DFT results

Q: What does DFT (LDA) give for the (100) face of FeSb2O6 in P4_2/mnm (7.0 Å film)?
A: The density of states within about 0.2 eV of the Fermi level is 0.243 states/eV per atom and the largest spin moment on one atom is 3.686 μB.

Q: What does hybrid DFT (HSE06) give for Rh3Cu in R-3m?
A: The density of states within about 0.2 eV of the Fermi level is 0.673 states/eV per atom and the mean Fermi velocity is 6.345 10⁵ m/s.